| Crystal | Case | Theory | Remark | Relative energy E_rel with the polar configuration as reference [meV per 4-atom cell] |
|---|---|---|---|---|
| an SnS-type monolayer of GeSe | at -2% biaxial strain, in a form with the cell's two metals shifted opposite ways, on the polar form's lattice | r2SCAN | not checked against measurements; the gap closes away from the polar form, so it's sensitive to the k-mesh | 236.36 |